Computed values

| formula | symmetry | theory | result |
|---|---|---|---|
| C₁₁H₉N₅OS | P-1, no. 2 | r2SCAN+rVV10 | energy above hull (E_hull) 286 meV atom⁻¹; atomization energy per atom 5.01 eV/atom; mass per unit volume 1.56 g cm⁻³ |
| YGaS₃ | Ama2, no. 40 | r2SCAN+rVV10 shifted to the HSE06 gap | a-axis refractive index at 589 nm 2.42; refractive index n along [010] at λ = 589 nm 2.31; refractive index at 589 nm for light polarized along c 2.44 |